| formula | space group | case | method | remark | result |
|---|---|---|---|---|---|
| InZrSc | P63/mmc | Pb(In) center, 1 in 12 | r²SCAN+SOC | doubtful: the cells may differ in a second way, such as a distortion that only some of them made, so their differences needn't come from the stated change | density of states within about 0.4 eV of the Fermi level 1.094 states/eV per atom |
| CrIrSc2O8 | Cmmm | - | DFT (r2SCAN) | - | density of states within about 0.4 eV of the Fermi level 0.291 states/eV per atom; spin polarisation near the Fermi level 60.15 %; largest spin moment on one atom 1.386 μB |
| TiCuAg2S4 | I-42m | Sc(Ti) center, 1 in 4 | DFT (PBEsol) | - | density of states within about 0.4 eV of the Fermi level 0.611 states/eV per atom |
| LaGe5 | Immm | - | r²SCAN+SOC | - | density of states within about 0.4 eV of the Fermi level 0.393 states/eV per atom |
| ordered TiMoS0.5Se3.5 | P3m1 | neutral Va(Ti) center (site 2 of 2), 36-atom cell | DFT-LDA | doubtful: the cells may differ in a second way, such as a distortion that only some of them made, so their differences needn't come from the stated change | density of states within about 0.4 eV of the Fermi level 0.358 states/eV per atom |
| PtNiRh2Ge2 | P-4m2 | - | DFT (PBEsol) | - | density of states within about 0.4 eV of the Fermi level 0.435 states/eV per atom; shear modulus (Hill average) 60.45 GPa; Young's modulus (Hill average) 164.6 GPa; energy of mixing from RhPtGe and RhNiGe in the F-43m structure 12.02 meV/atom; Poisson's ratio (Hill average) 0.362; longitudinal speed of sound in a polycrystal 4.994 km/s |
| diplatinum silicide (Pt2Si) | P31m | Pb(Si) center (site 1 of 2), 1 in 9 | MS-B86bl | - | density of states within about 0.4 eV of the Fermi level 0.193 states/eV per atom |
| NbTi5Sb2 | P-4m2 | - | DFT-LDA | - | density of states within about 0.4 eV of the Fermi level 1.419 states/eV per atom |
| AlTa2Ti2C3 | P3m1 | O(C) center (site 4 of 6), 16.7% O | r²SCAN+SOC | - | density of states within about 0.4 eV of the Fermi level 0.331 states/eV per atom |
| InAg3La3 | P-1 | neutral B(i) center, 28-atom cell | DFT (PBEsol) | - | density of states within about 0.4 eV of the Fermi level 1.004 states/eV per atom |
| ZrVAg2Ga4 | P4mm | - | hybrid DFT (HSE06) | doubtful: the cells may be in different spin or electronic states, so their differences needn't come from the stated change | density of states within about 0.4 eV of the Fermi level 0.407 states/eV per atom |
| NiIrSe4 | C2/m | neutral Va(Ir) center, 36-atom cell | r²SCAN+rVV10 | - | density of states within about 0.4 eV of the Fermi level 0.417 states/eV per atom |